PBE0-1/3 predicts that vanadium monoselenide [Cmcm] has a largest spin moment on one atom of 2.558 μB. r2SCAN gives PdCuAsO [P4/nmm] a lattice constant a of 3.917 Å, a lattice constant c of 8.605 Å, a density of 6.561 g/cm³ and a mean distance to the nearest neighbour of 2.226 Å. r2SCAN-L gives Pt4NiAl2Ru3 [Amm2] a density of states within about 0.2 eV of the Fermi level of 1.038 states/eV per atom. GLLB-SC predicts that indium germanate [C2/m] (at a pressure of 9 GPa) has a hole mass (harmonic mean over directions) of 2.090 m_e.